Simulation summary

Q: What does DFT-r2SCAN give for Co1 Li1 Sb1 Sc1 in F4̄3m?
A: The K0 is 111 GPa.